Computed values

1. bare TiN(100), reaction Ru(EtCp)(dmpd) → Ru(dmpd)* + EtCp* (Ru(EtCp)(dmpd) = (2,4-dimethylpentadienyl)(ethylcyclopentadienyl)ruthenium) at a full inhibitor layer of trimethoxy(propyl)silane (bound by Si(nPr)(OMe)3 → SiC5H13O2* + CH3O*; 1.7 per nm²), 1.78 nm² cell: optB88-vdW//r2SCAN+rVV10 (remark: not checked against measurements; from a constrained structure, not a true saddle; its electronic state is in doubt) activation barrier from the adsorbed state 3.30 eV
2. a-InGaZnO (In:Ga:Zn = 2:1:2), Zn atom (bonded to 4 O; 3.31 Å from the defect) at an O vacancy holding two H (charge 0; as two H on metals; the missing O was bonded to 3 In and 1 Ga; nearest metals Ga at 1.9 Å, In at 2.3 Å, In at 2.6 Å, In at 2.6 Å and Ga at 3.3 Å): LAK on r2SCAN geometries (remark: such values missed their lab check; a learned potential made the glass; the sign means little, as η is near 1) QCC C_Q for Zn-67 -18.3 MHz
3. one adsorbed iridium atom at a step with a triangular microfacet (B type) on the (111) surface of copper: transition-state theory on PBEsol with r2SCAN+rVV10's prefactor (remark: the same calculation in r2SCAN+rVV10 missed its lab check on barriers; the adatom is metastable, as it's lower once it enters or rearranges the surface; the prefactor is assumed, and may be tenfold off; only a scale, as the barrier is under 3 kT) exchange rate per path for step descent at 25 °C 1.3e+11 s⁻¹, exchange rate per path for step descent at 100 °C 2.3e+11 s⁻¹, exchange rate per path for step descent at 250 °C 4.2e+11 s⁻¹, exchange rate per path for step descent at 400 °C 5.9e+11 s⁻¹
4. reaction Mo(PhEt)2* → Mo(cyclo[C(CHCH3)CHCHCHCHCH])(PhEt)* + H* on Mo(110) precovered with 4.6 NH per nm², 1.75 nm² cell, PhEt: ethylbenzene: harmonic transition-state theory on r2SCAN+rVV10//rev-vdW-DF2 (remark: the same calculation in rev-vdW-DF2 missed its lab check on clean surfaces' barriers; any barrier to entering the layer is left out; may be too fast, as any rise to the separated fragments isn't counted) log10 of the reactive sticking probability at 300 °C, assuming no blocking by the layer 0.0
5. diamond cubic Si (Fd-3m), interstitial B, charge 0, spin 1/2, about Cs symmetry, nucleus: Si with 1 B at 1.98 Å and 3 Si at 2.36 to 2.52 Å, part of the defect, 1.98 Å from the atom with the most spin: DD-PBE0 on HSE06 geometries (remark: this charge is never the stable one) local spin population from Voronoi analysis 0.046 electrons
6. 2-atom Au cluster on the bare TiC(100) surface, lowest-energy isomer identified, without surface reaction: DFT (PBEsol) (remark: the same calculation in r2SCAN+rVV10 missed its lab check) cluster binding energy per atom vs. separated adatoms on the surface (positive = bound) 0.35 eV, detachment energy of one atom to an isolated adatom 0.69 eV, E/atom above the bulk metal 0.95 eV, energy released per atom on forming the adsorbed cluster from free gas-phase atoms (positive if exothermic) 2.79 eV
7. alpha-Al2O3 (R-3c), interstitial N, charge +2, spin 1/2, about C1 symmetry, nucleus: O with 4 Al at 1.87 to 2.00 Å, 2.32 Å from the atom with the most spin: hybrid DFT (HSE06) (remark: a lower, rearranged state exists) PAW-sphere p spin population of the atom 0.042 electrons
8. YF₃ bulk phase (Pnma), etch reaction YF3(s) + TMEDA(g) → YF3(TMEDA)(g) (TMEDA = tetramethylethylenediamine): r2SCAN+rVV10 overall reaction energy, normalized per atom removed 2.48 eV
9. C (Fd3̄m, cubic), F on a lattice site, within the relaxation time approximation at 300 K, 1 × 10^20 defects per cm^3, each with charge -1 and 2 unpaired electrons, no scattering by free carriers: HSE06 (partly with r2SCAN force constants) + T-matrix and Boltzmann transport (remark: the same calculation in r2SCAN missed its lab check on dopants that give free carriers; leaves out scattering by the defect's spin or reorientation; from a small supercell, whose images affect the defect strongly) frequency below which phonons carry 50% of the heat 4.9 THz, mean free path below which phonons carry 50% of the heat 2300 nm
10. amorphous Si₃N₄ with 4.3 NH₂ and 4.3 NH per 100 Å² of surface, reaction N-H* + MoF6 → N-MoF5* + HF at a full inhibitor layer of acetic acid (bound by AcOH + NH2* → C2H3O2* + NH3; 4.3 per nm²), less one molecule per cell,, at a gas pressure of 10 Pa, in a 1.16 nm² simulation cell: transition-state theory on r2SCAN+rVV10 (remark: not checked against measurements; its edge-sharing tetrahedra may be unusually reactive; one patch of a glass that a learned potential made; the slab has a lower form; with estimated vibrations) Arrhenius activation energy for reaction from the adsorbed state (400 °C) 1.23 eV, log10 of the prefactor of the reaction from the adsorbed state in s⁻¹ at 400 °C 13.2, log10(k/s⁻¹) from the adsorbed state at 400 °C 4.0, log10 kr (reverse reaction, kr in s⁻¹) at 400 °C 2.9, Arrhenius desorption energy E_des of the gaseous product, T = 400 °C 0.48 eV, log10 of the prefactor of desorption of the gaseous product in s⁻¹ at 400 °C 15.5
11. Ga₂O₃ with an amorphous structure, O atom (bonded to 3 Ga; 3.39 Å from the defect) at interstitial H (charge -1; as a hydroxyl; nearest metals Ga at 2.5 Å, Ga at 2.5 Å, Ga at 2.8 Å, Ga at 3.0 Å and Ga at 3.0 Å): DFT (r2SCAN) (remark: not checked against measurements; a learned potential made the glass; metals trap two of the electrons, and in HSE06 such forms are almost never as stable as charge +1; includes a lasting rearrangement of the glass; without the cell's charged background, about 0.2 eV higher per unit of positive charge; with the core hole its sign may differ) initial-state O 1s binding energy relative to the average for oxygen in the defect-free film -0.29 eV, defect-induced initial-state shift in the O 1s binding energy of the same atom 0.07 eV
12. wurtzite ZnO alloyed with Na and In at 4.17% and 4.17% of the cation sites, respectively, fully relaxed, single Zn₄₄Na₂In₂O₄₈ SQS: DFT (PBEsol) (remark: not checked against measurements) kt² 8.3 %